| crystal | system | functional | remark | quadrupole coupling C_Q of ¹¹⁵In [MHz] |
|---|---|---|---|---|
| amorphous InGaZnO_x (In/Ga/Zn molar ratio 4/1/1) | In atom (bonded to 5 O at 2.06 to 2.40 Å), defect-free, quenched sample 3 | r2SCAN with semicore states | such values missed their lab check, which had only other elements; a learned potential made the glass | -300 |
| amorphous In-Ga-Zn oxide (In:Ga:Zn = 4:2:3) | In atom (bonded to 4 O; to 5 O without the defect; 3.93 Å from the defect) at interstitial H (charge -1; as H on metal; nearest metals Zn at 1.7 Å, In at 2.0 Å, Zn at 2.4 Å, Ga at 3.2 Å and In at 3.2 Å) | LAK on r2SCAN geometries | such values missed their lab check, which had only other elements; a learned potential made the glass; usually not the lowest form at this charge | 205 |